Relaxed structures from a DFT study of Li on Zn's site next to S on O's site in ZnO (P63mc)

They can include metastable forms and reference structures, such as a clean host or a free molecule. Learned potentials proposed many of the starting structures, and made any amorphous part.

A periodic cell (LiO69SZn69, charge +1), relaxed in HSE06:
140
Lattice="0 11.2562 -5.221 8.1234 -8.4421 -5.221 -8.1234 -8.4421 -5.221" pbc="T T T"
O -0.005 -9.377 -13.706
O -0.053 -3.622 -13.552
Zn -0.172 -7.529 -13.131
Zn -3.241 -1.879 -13.054
Zn -1.645 -4.674 -13.005
Zn -0.028 -1.739 -12.986
Zn 3.278 -1.739 -12.986
Zn 1.625 -4.305 -12.792
O 0.022 -7.486 -11.165
O 3.227 -7.486 -11.164
O -4.791 0.865 -11.183
O -1.589 -10.34 -11.085
O 1.625 -10.341 -11.088
O -3.221 -7.51 -11.084
O -3.232 -1.897 -11.069
O -1.601 0.957 -11.076
O 1.625 0.959 -11.064
O 4.85 0.957 -11.076
O 0.042 -13.23 -11.028
O -1.623 -4.692 -11.031
O 0.003 -1.834 -11.011
O 3.246 -1.834 -11.011
O 1.625 -4.614 -10.901
Zn 0.019 -9.365 -10.474
Zn 1.625 -6.546 -10.465
Zn -4.876 -0.937 -10.489
Zn -3.278 1.849 -10.491
Zn 6.527 1.849 -10.49
Zn -1.594 -12.212 -10.443
Zn 1.625 -12.2 -10.413
Zn -1.6 -6.572 -10.444
Zn -3.26 -3.753 -10.428
Zn -0.054 -3.698 -10.37
Zn 3.303 -3.698 -10.37
Zn -1.649 -0.908 -10.436
Zn 1.624 -0.895 -10.388
Zn 4.898 -0.908 -10.436
Zn 0.006 1.888 -10.422
Zn 3.243 1.888 -10.422
Zn -0.057 -15.043 -10.274
S -6.499 2.258 -8.849
O -1.645 -12.146 -8.463
O -3.222 -9.351 -8.499
O 0.009 -9.348 -8.493
O 3.241 -9.348 -8.492
O -4.867 -6.568 -8.465
O -1.624 -6.573 -8.465
O 1.625 -6.565 -8.486
O 4.874 -6.572 -8.465
O -4.87 -0.935 -8.485
O -3.163 1.923 -8.495
O 6.412 1.923 -8.494
O -1.626 4.69 -8.458
O 1.625 4.686 -8.47
O 4.876 4.69 -8.458
O 1.625 -12.146 -8.433
O -6.499 -3.758 -8.444
O -3.277 -3.775 -8.442
O 6.526 -3.774 -8.442
O -0.024 -3.744 -8.403
O 3.273 -3.744 -8.402
O -1.639 -0.937 -8.447
O 1.625 -0.926 -8.397
O 4.888 -0.937 -8.447
O 0.032 1.88 -8.43
O 3.217 1.88 -8.43
O -4.821 4.82 -8.331
Zn -4.779 -10.382 -7.906
Zn 1.625 -4.689 -7.856
Zn -6.499 -1.866 -7.853
Zn -4.702 0.913 -7.91
Zn -1.608 -10.275 -7.838
Zn 1.625 -10.264 -7.826
Zn 4.858 -10.275 -7.837
Zn -3.242 -7.505 -7.825
Zn 0.007 -7.49 -7.828
Zn 3.243 -7.49 -7.828
Zn -4.892 -4.7 -7.796
Zn -1.646 -4.704 -7.824
Zn 4.896 -4.704 -7.824
Zn -3.257 -1.898 -7.847
Zn -0.014 -1.866 -7.816
Zn 3.263 -1.866 -7.816
Zn 6.506 -1.898 -7.847
Zn -1.588 0.94 -7.849
Zn 1.624 0.94 -7.765
Zn 4.837 0.94 -7.848
Zn -3.229 3.768 -7.784
Zn 0.004 3.769 -7.841
Zn 3.246 3.769 -7.841
Zn -1.633 6.563 -7.833
Zn 1.625 6.561 -7.849
Li -6.499 -9.656 -6
O -0.083 9.307 -5.962
O 1.625 -4.702 -5.873
O -3.285 -1.898 -5.864
O -1.653 0.932 -5.863
O 0.001 3.753 -5.852
O 3.248 3.753 -5.851
O 1.625 6.544 -5.861
O -3.29 -7.506 -5.841
O -0.007 -7.5 -5.847
O 3.257 -7.5 -5.847
O 6.539 -7.506 -5.841
O -4.917 -4.788 -5.807
O -1.665 -4.713 -5.847
O 4.914 -4.713 -5.847
O -0.022 -1.892 -5.828
O 3.271 -1.892 -5.827
O -3.251 3.751 -5.81
O -1.643 6.545 -5.848
O 1.625 0.914 -5.731
Zn -0.017 -3.797 -5.26
Zn 3.266 -3.796 -5.26
Zn -4.893 -0.924 -5.253
Zn -1.663 -0.949 -5.252
Zn 4.912 -0.949 -5.252
Zn -0.059 1.895 -5.269
Zn 3.308 1.895 -5.268
Zn 0.002 7.506 -5.268
Zn -1.636 -6.584 -5.216
Zn 1.625 -6.566 -5.228
Zn 4.885 -6.584 -5.216
Zn -3.28 -3.771 -5.221
Zn 1.625 -1.028 -5.239
Zn -3.274 1.87 -5.222
Zn -1.614 4.69 -5.207
Zn 1.624 4.686 -5.214
Zn -4.817 -6.601 -5.053
O -6.497 -8.016 -5.012
O -0.006 -3.8 -3.284
O 3.256 -3.8 -3.284
O -1.652 -0.908 -3.278
O -3.229 -3.704 -3.242
O 1.625 -0.994 -3.18
O -0.007 1.874 -3.245
Zn 1.625 0.906 -3.123
Zn -0.095 -1.94 -2.685
Zn -1.632 0.937 -2.603
Zn 0.018 3.742 -2.575

A periodic cell (LiO69SZn69, charge -1), relaxed in HSE06:
140
Lattice="0 11.2562 -5.221 8.1234 -8.4421 -5.221 -8.1234 -8.4421 -5.221" pbc="T T T"
O -0.001 -9.4 -13.663
O -0.001 -3.81 -13.587
Zn 0 -1.917 -13.154
Zn -1.623 -4.7 -13.054
Zn 1.622 -4.701 -13.054
Zn 0 -7.516 -13.043
Zn -3.273 -1.886 -13.039
Zn 3.272 -1.886 -13.039
O -1.673 -10.255 -11.057
O 1.672 -10.255 -11.058
O -3.27 -7.481 -11.062
O -0.001 -7.513 -11.053
O 3.269 -7.481 -11.062
O -1.638 -4.706 -11.05
O 1.637 -4.706 -11.05
O -3.257 -1.892 -11.056
O -0.001 -1.871 -11.11
O 3.256 -1.893 -11.056
O -4.859 0.903 -11.07
O 4.858 0.903 -11.07
S -0.001 -13.268 -11.028
O -1.629 0.953 -11.049
O 1.628 0.953 -11.049
Zn -0.001 -3.746 -10.498
Zn -1.618 -0.945 -10.484
Zn 1.617 -0.945 -10.484
Zn -3.268 1.89 -10.456
Zn 3.266 1.89 -10.456
Zn -1.782 -12.103 -10.369
Zn 1.781 -12.103 -10.37
Zn -0.001 -9.398 -10.44
Zn -1.628 -6.575 -10.44
Zn 1.627 -6.575 -10.44
Zn -3.253 -3.767 -10.441
Zn 3.252 -3.767 -10.441
Zn -4.873 -0.954 -10.432
Zn 4.872 -0.954 -10.432
Zn -6.486 1.841 -10.436
Zn 6.485 1.841 -10.436
Zn -0.001 1.885 -10.446
Li 0 -15.414 -10.285
O 0 -9.376 -8.45
O -4.902 -6.555 -8.458
O -1.633 -6.572 -8.451
O 1.632 -6.572 -8.45
O 4.901 -6.555 -8.458
O -3.252 -3.755 -8.457
O -0.001 -3.751 -8.49
O 3.251 -3.755 -8.456
O -6.468 -3.73 -8.538
O 6.467 -3.73 -8.538
O -1.625 -0.945 -8.487
O 1.624 -0.946 -8.487
O -3.256 1.875 -8.472
O -0.001 1.877 -8.462
O 3.255 1.875 -8.472
O -4.875 4.693 -8.458
O -1.625 4.698 -8.468
O 1.624 4.698 -8.468
O 4.874 4.693 -8.458
O -1.669 -12.159 -8.389
O 1.668 -12.16 -8.39
O -3.266 -9.36 -8.445
O 3.265 -9.36 -8.445
O -4.87 -0.944 -8.449
O 4.869 -0.944 -8.449
O -6.495 1.846 -8.441
O 6.493 1.846 -8.441
Zn -1.619 -4.687 -7.856
Zn 1.618 -4.687 -7.856
Zn -0.001 -1.878 -7.861
Zn -1.634 0.928 -7.873
Zn 1.633 0.928 -7.873
Zn -3.258 3.751 -7.863
Zn -0.001 3.756 -7.86
Zn 3.257 3.751 -7.863
Zn -4.89 -10.309 -7.828
Zn -1.635 -10.287 -7.809
Zn 1.634 -10.287 -7.809
Zn 4.889 -10.309 -7.828
Zn -3.279 -7.481 -7.82
Zn 0 -7.498 -7.835
Zn 3.278 -7.481 -7.82
Zn -4.89 -4.682 -7.825
Zn 4.889 -4.682 -7.824
Zn -6.494 -1.892 -7.82
Zn -3.241 -1.88 -7.84
Zn 3.24 -1.88 -7.84
Zn 6.493 -1.893 -7.82
Zn -4.868 0.931 -7.825
Zn 4.867 0.931 -7.825
Zn -1.618 6.577 -7.848
Zn 1.617 6.577 -7.848
O -1.6 -4.689 -5.867
O 1.598 -4.689 -5.867
O -3.23 -1.865 -5.852
O -0.001 -1.865 -5.873
O 3.229 -1.865 -5.851
O -1.637 0.932 -5.893
O 1.636 0.932 -5.893
O -3.255 3.747 -5.878
O 3.254 3.747 -5.878
O -0.001 3.754 -5.874
O -1.623 6.576 -5.868
O 1.622 6.576 -5.868
O -6.46 -7.596 -5.843
O 6.459 -7.596 -5.843
O -3.258 -7.489 -5.84
O -0.001 -7.498 -5.848
O 3.257 -7.489 -5.84
O -4.797 -4.677 -5.846
O 4.796 -4.677 -5.845
O 0 9.348 -5.838
Zn -0.001 1.853 -5.302
Zn -1.641 4.697 -5.286
Zn 1.64 4.698 -5.286
Zn -4.943 -6.565 -5.233
Zn -1.634 -6.56 -5.237
Zn 1.633 -6.56 -5.237
Zn 4.941 -6.565 -5.233
Zn -3.198 -3.74 -5.224
Zn -0.001 -3.733 -5.236
Zn 3.197 -3.74 -5.224
Zn -4.83 -0.898 -5.208
Zn -1.612 -0.922 -5.22
Zn 1.611 -0.922 -5.22
Zn 4.829 -0.898 -5.208
Zn -3.226 1.888 -5.216
Zn 3.225 1.888 -5.216
Zn -0.001 7.488 -5.207
O -0.001 -3.74 -3.253
O 0 1.836 -3.346
O -3.238 -3.743 -3.24
O 3.237 -3.743 -3.241
O -1.617 -0.935 -3.245
O 1.616 -0.935 -3.245
Zn 0 3.745 -2.821
Zn 0 -1.866 -2.6
Zn -1.585 0.951 -2.557
Zn 1.584 0.951 -2.557

A periodic cell (LiO69SZn69, charge +1), relaxed in DD-r2SCAN (23.1% exact exchange):
140
Lattice="0 11.1744 -5.1763 8.0644 -8.3808 -5.1763 -8.0644 -8.3808 -5.1763" pbc="T T T"
O -0.005 -9.313 -13.595
O -0.052 -3.597 -13.443
Zn -0.17 -7.477 -13.031
Zn -1.63 -4.643 -12.902
Zn -3.217 -1.869 -12.948
Zn -0.028 -1.727 -12.88
Zn 3.254 -1.727 -12.88
Zn 1.613 -4.275 -12.688
O 0.024 -7.434 -11.08
O -4.753 0.856 -11.095
O -1.574 -10.27 -10.997
O 1.613 -10.268 -11
O -3.196 -7.46 -10.992
O -3.208 -1.887 -10.978
O -1.586 0.948 -10.985
O 1.613 0.949 -10.973
O 4.812 0.948 -10.985
O 0.044 -13.138 -10.938
O -1.61 -4.661 -10.941
O 0.004 -1.823 -10.919
O 3.221 -1.823 -10.919
O 1.613 -4.583 -10.81
Zn -1.579 -12.129 -10.36
Zn 0.02 -9.298 -10.393
Zn -1.585 -6.529 -10.362
Zn 1.613 -6.501 -10.382
Zn -4.842 -0.933 -10.407
Zn -1.638 -0.903 -10.352
Zn 4.863 -0.903 -10.352
Zn -3.251 1.834 -10.408
Zn 6.477 1.833 -10.407
Zn 1.613 -12.111 -10.33
Zn -3.236 -3.73 -10.347
Zn -0.055 -3.673 -10.286
Zn 3.28 -3.673 -10.286
Zn 1.613 -0.89 -10.3
Zn 0.008 1.871 -10.333
Zn 3.217 1.871 -10.333
Zn -0.046 -14.941 -10.199
S -6.452 2.235 -8.793
O -1.634 -12.059 -8.395
O 1.613 -12.06 -8.364
O -3.196 -9.284 -8.432
O 0.01 -9.282 -8.427
O 3.216 -9.282 -8.427
O -4.831 -6.524 -8.392
O -1.61 -6.529 -8.398
O 1.613 -6.521 -8.418
O 4.836 -6.528 -8.398
O -3.253 -3.752 -8.375
O 6.479 -3.752 -8.375
O -6.452 -3.735 -8.376
O -4.835 -0.932 -8.419
O -1.627 -0.933 -8.378
O 4.852 -0.933 -8.377
O -3.137 1.907 -8.428
O 0.034 1.862 -8.357
O 3.191 1.862 -8.357
O 6.362 1.907 -8.427
O 1.613 4.647 -8.401
O -1.615 4.653 -8.389
O 4.84 4.653 -8.388
O -0.025 -3.719 -8.332
O 3.25 -3.719 -8.332
O 1.613 -0.922 -8.325
O -4.787 4.784 -8.267
Zn -4.739 -10.313 -7.852
Zn -4.67 0.904 -7.854
Zn -1.594 -10.202 -7.776
Zn 1.613 -10.191 -7.764
Zn 4.82 -10.202 -7.776
Zn -3.216 -7.452 -7.762
Zn 0.008 -7.439 -7.765
Zn 3.218 -7.439 -7.765
Zn -1.635 -4.674 -7.764
Zn 1.613 -4.658 -7.799
Zn 4.861 -4.674 -7.764
Zn -6.452 -1.856 -7.795
Zn -3.234 -1.889 -7.788
Zn -0.014 -1.855 -7.752
Zn 3.239 -1.855 -7.752
Zn 6.459 -1.889 -7.788
Zn -1.577 0.931 -7.787
Zn 4.801 0.93 -7.786
Zn 0.003 3.739 -7.779
Zn 3.222 3.739 -7.779
Zn -1.622 6.512 -7.772
Zn 1.613 6.51 -7.788
Zn -4.856 -4.669 -7.734
Zn 1.612 0.929 -7.69
Zn -3.208 3.738 -7.726
Li -6.452 -9.58 -5.991
O -4.863 0.947 -5.903
O -0.086 9.237 -5.919
O -3.267 -7.454 -5.795
O 6.493 -7.454 -5.795
O -0.008 -7.449 -5.8
O 3.233 -7.449 -5.8
O -4.883 -4.757 -5.761
O -1.656 -4.683 -5.802
O 1.613 -4.672 -5.829
O 4.881 -4.683 -5.801
O -3.264 -1.889 -5.82
O -0.023 -1.882 -5.778
O 3.248 -1.882 -5.777
O -1.643 0.921 -5.817
O -3.229 3.72 -5.765
O 0.001 3.72 -5.805
O 3.224 3.72 -5.805
O -1.631 6.494 -5.802
O 1.613 6.492 -5.816
O 1.613 0.901 -5.672
Zn -1.627 -6.54 -5.177
Zn 1.613 -6.522 -5.188
Zn 4.852 -6.54 -5.177
Zn -0.018 -3.775 -5.226
Zn 3.244 -3.775 -5.226
Zn -3.26 -3.748 -5.183
Zn 1.613 -1.028 -5.19
Zn -4.858 -0.917 -5.217
Zn -1.655 -0.947 -5.216
Zn 4.881 -0.947 -5.216
Zn -3.253 1.852 -5.185
Zn -0.062 1.876 -5.225
Zn 3.287 1.876 -5.224
Zn 1.613 4.647 -5.176
Zn -1.603 4.651 -5.17
Zn 0.003 7.448 -5.231
O -6.45 -7.949 -4.991
Zn -4.793 -6.56 -5.023
O -0.007 -3.779 -3.264
O 3.232 -3.779 -3.264
O -1.643 -0.903 -3.256
O -3.205 -3.678 -3.219
O -0.008 1.857 -3.217
O 1.613 -0.993 -3.145
Zn 1.613 0.896 -3.093
Zn -0.1 -1.932 -2.676
Zn -1.623 0.928 -2.586
Zn 0.017 3.712 -2.558

A periodic cell (LiO69SZn69, charge -1), relaxed in DD-r2SCAN (23.1% exact exchange):
140
Lattice="0 11.1744 -5.1763 8.0644 -8.3808 -5.1763 -8.0644 -8.3808 -5.1763" pbc="T T T"
O 0 -9.337 -13.534
O 0 -3.788 -13.456
Zn 0 -1.905 -13.036
Zn 0 -7.466 -12.921
Zn -1.615 -4.672 -12.935
Zn 1.614 -4.672 -12.936
Zn -3.251 -1.875 -12.919
Zn 3.251 -1.875 -12.919
O -1.664 -10.182 -10.951
O 1.663 -10.182 -10.951
O -3.248 -7.428 -10.957
O 3.248 -7.428 -10.957
O -3.235 -1.882 -10.951
O 0 -1.859 -11.009
O 3.234 -1.883 -10.951
O -4.823 0.892 -10.966
O 4.823 0.892 -10.965
S 0 -13.173 -10.928
O 0 -7.463 -10.947
O -1.626 -4.676 -10.947
O 1.626 -4.676 -10.947
O -1.618 0.946 -10.944
O 1.617 0.946 -10.944
Zn 0 -3.722 -10.407
Zn -1.607 -0.941 -10.391
Zn 1.606 -0.941 -10.391
Zn -3.246 1.876 -10.361
Zn 3.246 1.876 -10.361
Zn -1.774 -12.015 -10.269
Zn 1.773 -12.015 -10.269
Zn 0 -9.335 -10.343
Zn -1.616 -6.532 -10.343
Zn 1.615 -6.532 -10.343
Zn -3.23 -3.744 -10.344
Zn 3.229 -3.744 -10.344
Zn -4.838 -0.951 -10.333
Zn 4.838 -0.951 -10.333
Zn -6.44 1.82 -10.336
Zn 6.439 1.82 -10.335
Zn 0 1.869 -10.349
Li 0 -15.311 -10.184
O -6.42 -3.704 -8.461
O 6.42 -3.705 -8.46
O -3.244 -9.293 -8.361
O 0 -9.311 -8.368
O 3.243 -9.293 -8.361
O -4.87 -6.509 -8.375
O -1.622 -6.528 -8.368
O 1.622 -6.528 -8.368
O 4.869 -6.509 -8.375
O -3.229 -3.732 -8.375
O 0 -3.727 -8.413
O 3.229 -3.732 -8.375
O -4.835 -0.941 -8.366
O -1.613 -0.942 -8.41
O 1.612 -0.943 -8.409
O 4.834 -0.941 -8.366
O -6.447 1.827 -8.357
O 6.446 1.827 -8.357
O -3.233 1.859 -8.392
O 0 1.861 -8.38
O 3.232 1.859 -8.392
O -4.839 4.658 -8.377
O -1.613 4.663 -8.388
O 1.612 4.663 -8.388
O 4.839 4.658 -8.377
O -1.658 -12.072 -8.304
O 1.658 -12.072 -8.304
Zn -4.856 -10.235 -7.753
Zn 4.855 -10.235 -7.753
Zn 0 -7.446 -7.761
Zn -1.607 -4.656 -7.784
Zn 1.606 -4.656 -7.784
Zn -3.217 -1.87 -7.766
Zn 0 -1.868 -7.791
Zn 3.216 -1.87 -7.766
Zn -1.623 0.918 -7.804
Zn 1.622 0.918 -7.804
Zn -3.233 3.721 -7.791
Zn 0 3.728 -7.788
Zn 3.233 3.721 -7.791
Zn -1.605 6.528 -7.774
Zn 1.604 6.528 -7.774
Zn -1.624 -10.212 -7.733
Zn 1.623 -10.212 -7.733
Zn -3.258 -7.427 -7.746
Zn 3.258 -7.427 -7.745
Zn -4.856 -4.65 -7.75
Zn 4.856 -4.65 -7.749
Zn -6.446 -1.883 -7.743
Zn 6.446 -1.883 -7.743
Zn -4.83 0.92 -7.749
Zn 4.83 0.92 -7.749
O -6.412 -7.548 -5.783
O 6.412 -7.548 -5.783
O -3.236 -7.435 -5.78
O 0 -7.445 -5.788
O 3.236 -7.435 -5.78
O -1.586 -4.656 -5.81
O 1.586 -4.656 -5.81
O -4.759 -4.644 -5.786
O 4.759 -4.644 -5.786
O -3.205 -1.853 -5.793
O 0 -1.853 -5.817
O 3.205 -1.853 -5.793
O -1.626 0.922 -5.839
O 1.626 0.922 -5.839
O -3.231 3.717 -5.821
O 0 3.725 -5.817
O 3.23 3.717 -5.821
O -1.611 6.526 -5.81
O 1.611 6.527 -5.81
O 0 9.274 -5.778
Zn 0 1.836 -5.259
Zn -4.909 -6.517 -5.182
Zn -1.622 -6.514 -5.187
Zn 1.621 -6.514 -5.187
Zn 4.908 -6.517 -5.182
Zn -3.171 -3.714 -5.173
Zn 0 -3.706 -5.185
Zn 3.171 -3.714 -5.173
Zn -4.791 -0.892 -5.154
Zn -1.598 -0.916 -5.169
Zn 1.598 -0.916 -5.169
Zn 4.79 -0.892 -5.154
Zn -3.2 1.873 -5.164
Zn 3.199 1.873 -5.164
Zn -1.629 4.661 -5.238
Zn 1.629 4.661 -5.239
Zn 0 7.428 -5.152
O 0 1.819 -3.318
O -3.215 -3.717 -3.204
O 0 -3.713 -3.218
O 3.214 -3.717 -3.204
O -1.605 -0.929 -3.209
O 1.604 -0.929 -3.209
Zn 0 3.714 -2.801
Zn 0 -1.854 -2.569
Zn -1.569 0.943 -2.528
Zn 1.569 0.943 -2.528

A periodic cell (LiO69SZn69, charge +1), relaxed in r2SCAN:
140
Lattice="0 11.2083 -5.2113 8.0889 -8.4062 -5.2113 -8.0889 -8.4062 -5.2113" pbc="T T T"
O -0.004 -9.338 -13.691
O -0.051 -3.609 -13.535
Zn -0.166 -7.494 -13.119
Zn -1.635 -4.655 -12.988
Zn -3.226 -1.875 -13.032
Zn -0.026 -1.732 -12.964
Zn 3.261 -1.732 -12.963
Zn 1.618 -4.305 -12.777
O 0.023 -7.457 -11.159
O -4.766 0.858 -11.174
O -1.579 -10.303 -11.074
O 1.618 -10.299 -11.078
O -3.206 -7.483 -11.068
O -3.218 -1.894 -11.056
O -1.591 0.95 -11.063
O 1.618 0.954 -11.052
O 4.826 0.951 -11.063
O 0.046 -13.179 -11.014
O -1.615 -4.676 -11.019
O 0.004 -1.828 -10.997
O 3.231 -1.827 -10.996
O 1.617 -4.598 -10.887
Zn 0.019 -9.326 -10.461
Zn 1.618 -6.523 -10.453
Zn -4.857 -0.935 -10.474
Zn -3.262 1.837 -10.475
Zn 6.497 1.837 -10.474
Zn -1.582 -12.168 -10.427
Zn 1.618 -12.147 -10.397
Zn -1.591 -6.55 -10.43
Zn -3.246 -3.743 -10.413
Zn -0.056 -3.683 -10.356
Zn 3.29 -3.683 -10.355
Zn -1.644 -0.906 -10.419
Zn 1.617 -0.891 -10.368
Zn 4.878 -0.906 -10.419
Zn 0.008 1.878 -10.402
Zn 3.227 1.878 -10.401
Zn -0.039 -14.989 -10.267
S -6.472 2.227 -8.849
O -1.639 -12.096 -8.455
O -3.203 -9.311 -8.493
O 0.01 -9.308 -8.489
O 3.226 -9.308 -8.488
O -1.615 -6.547 -8.459
O 1.618 -6.54 -8.481
O 4.851 -6.547 -8.459
O -4.85 -0.932 -8.48
O -3.145 1.915 -8.488
O 6.379 1.914 -8.487
O 1.618 4.661 -8.46
O 1.618 -12.094 -8.425
O -4.845 -6.542 -8.448
O -3.264 -3.762 -8.435
O 6.499 -3.762 -8.435
O -6.471 -3.744 -8.435
O -0.024 -3.73 -8.393
O 3.26 -3.729 -8.393
O -1.632 -0.936 -8.437
O 1.617 -0.925 -8.387
O 4.867 -0.936 -8.437
O 0.034 1.869 -8.42
O 3.2 1.868 -8.42
O -1.618 4.667 -8.449
O 4.854 4.667 -8.449
O -4.802 4.797 -8.324
Zn -4.746 -10.348 -7.903
Zn -4.689 0.914 -7.907
Zn -1.597 -10.233 -7.825
Zn 1.618 -10.219 -7.815
Zn 4.833 -10.233 -7.825
Zn -3.224 -7.474 -7.81
Zn 0.008 -7.459 -7.816
Zn 3.228 -7.459 -7.816
Zn -4.872 -4.68 -7.781
Zn -1.64 -4.687 -7.815
Zn 1.618 -4.672 -7.85
Zn 4.875 -4.687 -7.815
Zn -6.471 -1.859 -7.845
Zn -3.245 -1.892 -7.838
Zn -0.013 -1.86 -7.8
Zn 3.247 -1.86 -7.8
Zn 6.479 -1.892 -7.838
Zn -1.58 0.933 -7.836
Zn 4.814 0.933 -7.835
Zn 0.003 3.749 -7.828
Zn 3.232 3.75 -7.827
Zn -3.218 3.751 -7.776
Zn -1.628 6.531 -7.82
Zn 1.618 6.529 -7.836
Zn 1.617 0.932 -7.741
Li -6.471 -9.6 -6.038
O -0.087 9.265 -5.963
O 1.618 -4.687 -5.873
O -3.275 -1.897 -5.863
O -4.877 0.948 -5.947
O -1.648 0.923 -5.858
O 1.617 6.511 -5.857
O -3.279 -7.477 -5.836
O -0.009 -7.47 -5.843
O 3.244 -7.47 -5.844
O 6.514 -7.477 -5.835
O -4.899 -4.773 -5.802
O -1.661 -4.697 -5.844
O 4.896 -4.697 -5.844
O -0.021 -1.888 -5.817
O 3.256 -1.888 -5.817
O -3.239 3.73 -5.808
O 0.001 3.73 -5.846
O 3.233 3.73 -5.846
O -1.636 6.513 -5.844
O 1.618 0.902 -5.722
Zn -0.018 -3.788 -5.259
Zn 3.253 -3.788 -5.259
Zn -4.873 -0.92 -5.25
Zn -0.059 1.879 -5.255
Zn 3.293 1.879 -5.254
Zn 0.002 7.472 -5.263
Zn -1.633 -6.56 -5.209
Zn 4.868 -6.56 -5.209
Zn 1.618 -6.542 -5.22
Zn -3.272 -3.762 -5.215
Zn -1.661 -0.951 -5.249
Zn 1.617 -1.028 -5.213
Zn 4.896 -0.951 -5.249
Zn -3.263 1.856 -5.218
Zn -1.608 4.664 -5.202
Zn 1.617 4.661 -5.206
Zn -4.815 -6.583 -5.055
O -6.469 -7.965 -5.035
O -0.006 -3.794 -3.289
O 3.241 -3.793 -3.289
O -1.65 -0.904 -3.282
O -3.215 -3.69 -3.244
O 1.618 -0.998 -3.158
O -0.009 1.865 -3.238
Zn 1.618 0.9 -3.089
Zn -0.108 -1.942 -2.692
Zn -1.629 0.932 -2.598
Zn 0.018 3.726 -2.57
